{"compound": "silver cobalt oxide", "space_group": "P6_3/mmc, #194", "method": "r²SCAN+U", "theoretical E_gap [eV]": 1.7}